{"formula": "gaseous CoOCl⁺", "case": "quartet, cation of: chlorooxocobalt", "xc": "B2GP-PLYP-D3(BJ)//ωB97X-D3(BJ)", "remark": "the doublet is spin-contaminated, so the true gap may differ much; a ground state's spin is unsure; spin-contaminated; an electronic state is unsure", "electronic energy of the doublet relative to the quartet [eV]": -0.15}
{"formula": "gaseous MoCp2F2⁻", "case": "quartet, rearranged, anion of: bis(cyclopentadienyl)difluoromolybdenum", "xc": "B2GP-PLYP-D3(BJ)//ωB97X-D3(BJ)", "electronic energy of the doublet relative to the quartet [eV]": 0.14}
{"formula": "gaseous RhF5⁺", "case": "quartet, cation of: rhodium pentafluoride", "xc": "ωB97M-V//ωB97X-D3(BJ)", "electronic energy of the doublet relative to the quartet [eV]": 0.28}
{"formula": "gaseous CoCp⁺", "case": "quartet, cation of: (cyclopentadienyl)cobalt", "xc": "r²SCAN-D4//ωB97X-D3(BJ)", "remark": "the doublet is spin-contaminated, so the true gap may differ much", "electronic energy of the doublet relative to the quartet [eV]": 0.28}
{"formula": "gaseous WOS⁻", "case": "quartet, anion of: oxosulfidotungsten", "xc": "r²SCAN-D4//ωB97X-D3(BJ)", "remark": "the doublet is spin-contaminated, so the true gap may differ much", "electronic energy of the doublet relative to the quartet [eV]": 0.07}
{"formula": "gaseous Nb(NMe2)2", "case": "name: bis(dimethylamido)niobium", "xc": "B2GP-PLYP-D3(BJ)//ωB97X-D3(BJ)", "remark": "the doublet is spin-contaminated, so the true gap may differ much", "electronic energy of the doublet relative to the quartet [eV]": 0.27}
{"formula": "gaseous MoMeF3⁻", "case": "quartet, anion of: trifluoro(methyl)molybdenum", "xc": "ωB97M-V//ωB97X-D3(BJ)", "electronic energy of the doublet relative to the quartet [eV]": 0.21}
{"formula": "gaseous NbFCl2⁻", "case": "quartet, anion of: dichlorofluoroniobium", "xc": "r²SCAN-D4//ωB97X-D3(BJ)", "remark": "the doublet is spin-contaminated, so the true gap may differ much", "electronic energy of the doublet relative to the quartet [eV]": 0.32}
{"formula": "gaseous W(OMe)2⁻", "case": "quartet, anion of: dimethoxotungsten", "xc": "B2GP-PLYP-D3(BJ)//ωB97X-D3(BJ)", "remark": "the ion is at best metastable", "electronic energy of the doublet relative to the quartet [eV]": 0.09}
{"formula": "gaseous RhHCl2⁺", "case": "quartet, rearranged, cation of: dichlorohydridorhodium", "xc": "ωB97M-V//ωB97X-D3(BJ)", "electronic energy of the doublet relative to the quartet [eV]": 0.20}
{"formula": "gaseous V(O)H⁻", "case": "quartet, anion of: hydridooxovanadium", "xc": "r²SCAN-D4//ωB97X-D3(BJ)", "remark": "the doublet is spin-contaminated, so the true gap may differ much", "electronic energy of the doublet relative to the quartet [eV]": 0.37}
{"formula": "gaseous Rh(OH)2", "case": "name: dihydroxorhodium", "xc": "PBE0-D3(BJ)//ωB97X-D3(BJ)", "remark": "the doublet is spin-contaminated, so the true gap may differ much", "electronic energy of the doublet relative to the quartet [eV]": 0.27}